Calculated properties

HLE17 predicts that OsTlBr6 (R-3m) (on the lattice of OsTlCl6) has a max. atomic spin moment m_s of 1.832 μB.
DFT-PBEsol predicts that MoIrNi (P2_1/m) (biaxial ε_∥ = -1%, (001) plane) has a DOS near E_F (about ±0.2 eV) of 0.742 states/eV per atom, an E_strained − E_unstrained of 3.624 meV/atom and an average in-plane normal stress (+ tensile, − compressive) of -4.453 GPa.
Measurements on GaSe (phase not stated) find a band gap of 2.0 eV (approximate value). M06-SX gives GaSe (P6_3/mmc) a calculated band gap of 0.00 eV.
MS2 gives Ag3In (I4/mmm) (+1.6% uniaxial strain along [001]) a calculated band gap of 0.00 eV.
DFT-r2SCAN gives TiIrCo4 (F-43m) (remark: doubtful) a total magnetic moment per atom of 1.16 μB/atom.
MACE-MPA-0 (machine-learned potential) predicts that CoPt5 (C2/m) (at 16 GPa) has a bulk modulus K of 330 GPa.
DFT-r2SCAN predicts that BaIrIn2 (Cmcm) (-0.5% biaxial strain in the (001) plane) has a distance from indium to the furthest atom in its first coordination sphere of 3.152 Å.
AM05 predicts that LiZrPdIn (P-43m) (remark: doubtful: it includes the strain energy of another functional's geometry) has a ΔE_f of -0.48 eV/atom.
DFT-PBEsol gives AlIn2N2P (Imm2) a softest optical mode frequency at q = 0 (negative if unstable) of 105.7 cm-1.
DD-RSH-CAM gives Rb3KCu2Sb2 (Pm) ([100] axis strained uniaxially by -3.6%) a calculated direct gap E_g,dir of 2.059 eV.
DFT-PBEsol gives Ca2TaCo4Si3 (P-4m2) (on the lattice of Ca2TaIr4Si3) a DOS near E_F (about ±0.2 eV) of 0.817 states/eV per atom, a modulus of rigidity (Hill average) of 40.87 GPa, an isotropic Young's modulus in the Voigt–Reuss–Hill (VRH) scheme of 98.89 GPa, an elastic stiffness coefficient c11 of 123.1 GPa, an elastic stiffness coefficient c12 of 50.93 GPa and an elastic stiffness coefficient c13 of 35.68 GPa.
MGGAC gives TiMoS2Se2 (P3m1) a DOS near E_F (about ±0.2 eV) of 0.243 states/eV per atom.
PET-OMat-S (machine-learned potential) predicts that Mg2Zn2STe3 (R3m) has a bulk modulus K of 39 GPa.
MACE-MPA-0 (machine-learned potential) gives CaCoNiGa2 (P4_2/mmc) a bulk modulus K of 69 GPa.
r2SCAN+rVV10 gives C20H8Br2Mn2O8S2 (P-1) a bulk modulus K of 13 GPa.
DFT (LDA) predicts that Ga5Al3NSb7 (Pmm2) has a ΔE_f of -0.10 eV/atom.